First-principles data

Y5BiP4 (R-3m) | r2SCAN | C11: 147 GPa | C12: 43.2 GPa | C13: 56.5 GPa | C33: 142 GPa | C44: 66.2 GPa | C14: 17.4 GPa
ZrY₂Cs₂Se₆ (C2/m, No. 12) | r²SCAN+rVV10 | closest Zr–Se contact distance: 2.72 Å | closest Y–Se contact distance: 2.85 Å | closest Cs–Se contact distance: 3.55 Å
K2CoP4O12 (Cc) | r²SCAN+U | per-atom electron population of the occupied K(3p) states: 6.0 | VBM-referenced center of mass of the occupied K 3p partial DOS: -11.58 eV | per-atom electron population of the occupied Co(3d) states: 7.2 | VBM-referenced center of mass of the occupied Co 3d partial DOS: -2.11 eV | per-atom electron population of the occupied P(3p) states: 1.1 | VBM-referenced center of mass of the occupied P 3p partial DOS: -6.37 eV
orthorhombic NaClO4 (Cmcm) | r2SCAN | average volume of sodium atoms by Bader partitioning: 8.6 Å^3 | average volume of chlorine atoms by Bader partitioning: 5.2 Å^3 | average volume of oxygen atoms by Bader partitioning: 16.3 Å^3
InVSbO6 (C2/c) | r²SCAN+U | formation energy: -2.0 eV per atom
AlPtTa (F-43m, No. 216) | r2SCAN | formation energy: -0.8 eV per atom
Ga₄Ni₆La (P-6m2, No. 187) | r2SCAN | electronic DOS at the Fermi energy: 0.62 per eV per atom
Co₂P₃O₁₀ (P2₁/m, No. 11) | r²SCAN+U | electron mass parallel to the b-axis: 1.7 m₀ | electron mass 2° off the a-axis: 20 m₀
Ba2(C2O4)2·7H2O (C2/c) | r²SCAN+rVV10 | distance to the convex hull: 24 meV atom⁻¹ | cohesive energy per atom: 4.61 eV per atom | mass density: 2.81 g cm⁻³
TlNa₂CsF₆ (R3, No. 146) | r2SCAN | basal-plane hole effective mass: 20 m₀ | hole mass parallel to the c-axis: 48 m₀
AlZn₂Sr (Pnma, No. 62) | r2SCAN | free-carrier plasma energy without interband screening: 4.09 eV | lowest bare plasma energy over all polarisations: 3.11 eV | lowest plasmon frequency: 11.08 eV | plasmonic quality factor −ε1/ε2 at 633 nm: 0.09 | solar absorptance at zero transmittance: 40 % | luminous transmittance of a 10 nm thick film: 22 %
MgS2O6F2 (P-3) | r²SCAN+rVV10 | basal-plane hole effective mass: 9.4 m₀
TcRe₃ (P6₃/mmc, No. 194) | r2SCAN | average volume of rhenium atoms by Bader partitioning: 14.9 Å^3 | average volume of technetium atoms by Bader partitioning: 13.6 Å^3
Pd₈Mn₂Te (C2/m, No. 12) | r2SCAN | logarithmic derivative of the magnetic moment with respect to volume: 0.30 | B: 148 GPa
AgY₂Te (Cmcm, No. 63) | r²SCAN+rVV10 | 4d-projected local density of states at the Fermi level per eV per yttrium atom: 0.86 | 4d-projected local density of states at the Fermi level per eV per silver atom: 0.051 | 5s-projected local density of states at the Fermi level per eV per tellurium atom: 0.006 | 5p-projected local density of states at the Fermi level per eV per tellurium atom: 0.088
Te₃SeO₈ (P-1, No. 2) | r²SCAN+rVV10 | bulk/shear modulus ratio: 2.06 | vl: 3.58 km/s | sound velocity vT (shear mode): 1.94 km/s | Debye sound velocity vD: 2.17 km/s | Debye temperature: 264 K | minimal lattice thermal conductivity (k_min): 0.70 W/m·K
Sn₂GaNb₅ (I4/mcm, No. 140) | r2SCAN (remark: metallic, and in good metals electrons carry most of the heat) | bulk/shear modulus ratio: 2.00 | vl: 5.67 km/s | sound velocity vT (shear mode): 3.11 km/s | Debye sound velocity vD: 3.47 km/s | Debye temperature: 391 K | minimal lattice thermal conductivity (k_min): 0.95 W/m·K
Zn₃MgO₄ (Cm, No. 8) | r2SCAN | C11: 199 GPa | C12: 110 GPa | C13: 112 GPa | C22: 210 GPa | C23: 119 GPa | C33: 200 GPa
Ga₂Pd₆Mn (C2/m, No. 12) | r2SCAN | 3d-projected local density of states at the Fermi level per eV per manganese atom: 0.19 | 4d-projected local density of states at the Fermi level per eV per palladium atom: 0.36 | 4s-projected local density of states at the Fermi level per eV per gallium atom: 0.091 | 4p-projected local density of states at the Fermi level per eV per gallium atom: 0.46
Hf4Ni3Ir (Pm) | r2SCAN | closest Hf–Ni contact distance: 2.58 Å | minimum Ni–Ni interatomic distance: 2.60 Å | closest Hf–Ir contact distance: 2.67 Å
ZnAu₃Pd₄ (I4/mmm, No. 139) | r2SCAN | absorptive part of the interband relative permittivity at 3 eV: 10 | absorptive part of the interband relative permittivity at 5 eV: 5.1
Ti₂AgS₄ (Fd-3m, No. 227) | r2SCAN | formation energy: -1.3 eV per atom
Pt₅FeSb (P4/mmm, No. 123) | r2SCAN | plasma frequency: 2.77 eV | square root of the mean-square Fermi velocity: 4.03 ×10⁵ m/s | interconnect figure of merit ρλ: 28.7 ×10⁻¹⁶ Ω m² | minimum plasma energy ħω_p: 2.23 eV | largest principal value of ωp: 3.01 eV | ρλ along the most favorable axis: 23.1 ×10⁻¹⁶ Ω m²
C₁₁H₁₃Br₂N₃Ni (P-1, No. 2) | r²SCAN+rVV10 | hole effective mass at 17° from [101]: 36 m₀
GaV2O5 (C2/c) | r²SCAN+U shifted to the HSE06 gap | n∞: 2.27 | high-frequency dielectric constant: 5.16 | n at 589 nm: 3.13 | static electronic birefringence: 0.411 | 589 nm birefringence: 1.424 | direct optical absorption onset E_onset at 1 μm⁻¹: 2.09 eV
MnRbI₂Br (I4cm, No. 108) | r²SCAN+U+rVV10 shifted to the HSE06 gap | index of refraction at 589 nm for light polarized perpendicular to the c-axis: 2.09 | refractive index along the c axis at 589 nm: 1.95
YLa₄P₅ (I4/m, No. 87) | r²SCAN+rVV10 | per-atom electron population of the occupied La(5d) states: 1.9 | per-atom electron population of the occupied La(4f) states: 0.2 | DOS-weighted average of E − EF over occupied La 4f states: -1.20 eV | per-atom electron population of the occupied Y(4d) states: 1.8 | per-atom electron population of the occupied P(3p) states: 4.0 | DOS-weighted average of E − EF over occupied P 3p states: -1.60 eV
Sc3Co2Sn7 (Cmmm) | r2SCAN | mean atomic volume: 22 Å³ per atom
Mg2TcN3 (P-1) | r2SCAN | density-of-states mass of conduction electrons: 3.5 m₀ | effective density of states for electrons at room temperature: 1.7e+20 cm⁻³ | energy distance to the next-lowest conduction band with the same spin orientation: 0.02 eV | hole effective mass mp*: 2.2 m₀ | mdh*: 3.2 m₀ | 300 K effective density of valence-band states NV: 1.4e+20 cm⁻³
URbO₃Br (P2₁/m, No. 11) | r²SCAN shifted to the HSE06 gap | index of refraction at 589 nm along a principal axis tilted 26° from a: 1.86 | refractive index at 589 nm at 40° to the c axis: 1.90 | refractive index for 589 nm light polarised parallel to the b-axis: 1.99
PtPd₆Ba₂Ge (C2/m, No. 12) | r2SCAN | average volume of barium atoms by Bader partitioning: 25.7 Å^3 | average volume of palladium atoms by Bader partitioning: 20.8 Å^3 | average volume of platinum atoms by Bader partitioning: 25.1 Å^3 | average volume of germanium atoms by Bader partitioning: 16.5 Å^3
Hf₃PbNa₂O₈ (R3m, No. 160) | r2SCAN | formation energy: -2.9 eV per atom